DFT results

Task: estimate the HSE12s result for Pt incorporated on the Co sublattice (site 2 of 2) in Al$_4$Co$_2$CuNi [Pmm2] (1-in-8 replacement).
Answer: density of states within about 0.4 eV of the Fermi energy 0.188 states/eV per atom

Task: estimate the DFT-r2SCAN result for Ge incorporated on the Ga sublattice (site 1 of 3) in Ga$_3$La$_4$Sn [Pmm2] (1-in-12 replacement).
Answer: density of states within about 0.4 eV of the Fermi energy 0.840 states/eV per atom